DFT results

VSnPtSe6 in P3m1, +1.5% uniaxial strain along [11-20], other dimensions held; rev-vdW-DF2; density of electronic states g(E) within roughly 0.2 eV on either side of the Fermi level 0.380 states/eV per atom; DOS spin polarization near EF 70.82 %; highest spin moment of any atom 1.446 Bohr magnetons; E(ε) − E(0) 1.628 meV/atom; uniaxial tensile stress (negative in compression) 1.565 GPa